formula; case; method; remark; base-10 logarithm of the ratio of the uptake rate on Ru(0001) to that on bare Al₂O₃ at 150 °C
clean Ru(0001) versus clean amorphous Al₂O₃; initial uptake of (1-ethyl-1,4-cyclohexadiene)(ethylbenzene)ruthenium with no inhibitor, under 10 Pa of precursor; transition-state theory on optB88-vdW//r²SCAN+rVV10 (no better than guessing on published processes); "r2SCAN+rVV10 missed its lab check on sticking probabilities; first steps on ideal surfaces, not a film's selectivity; one patch of a glass that a learned potential made; this approach missed its lab check on selectivity; uptake on Ru(0001) may be too high; uptake on bare Al2O3 is rough"; 0.0